Compound, Case, Method, Remark, "Intrinsic activation energy of the surface step, from the adsorbed reactant [eV]"
SiH3CH3(a) → SiH2CH3(a) + H(a) on Si-terminated CoSi2(111) predosed to a coverage of 5.4 Co atoms/nm², supercell area of 1.12 nm², r2SCAN+rVV10//rev-vdW-DF2, the same calculation in rev-vdW-DF2 missed its lab check on clean surfaces' barriers; may include the slab's own magnetism; an adsorbed state may be short-lived; it may split as it lands; the saddle has no imaginary mode on a rigid slab; the top lies below the separated reactants or products, -0.04